Simulation summary

With r2SCAN+D3(BJ)-ATM, we obtain for Rb2MgGeO4 in I-4 a hole effective mass mh* harmonically averaged over directions of 2.456 m_e and a highest Γ-point phonon frequency of the simulation cell of 813.2 cm-1.
Calculations on In2GaPAs2 in P3m1 with r2SCAN meta-GGA yield a hole effective mass mh* harmonically averaged over directions of 0.077 m_e.
Calculations on Rb2Sn2PSb in No. 156 with GGA-PBEsol yield a hole effective mass mh* harmonically averaged over directions of 0.248 m_e, a shear modulus (VRH average) of 15.30 GPa, a polycrystalline Young's modulus (Hill) of 38.38 GPa, a stiffness matrix element C11 of 48.74 GPa and a stiffness matrix element C12 of 17.77 GPa.
Calculations on CaMgIn4O8 in No. 6 with GGA-PBEsol (remark: doubtful: two programs disagree under PBEsol) yield a hole effective mass mh* harmonically averaged over directions of 2.419 m_e.